First-principles data

When one adsorbed Ta atom on a (110)-oriented W substrate compressed by 1.5% along both in-plane directions is calculated with RPBE (remark: not checked against measurements), the hopping diffusion barrier in the easiest direction is 0.699 eV.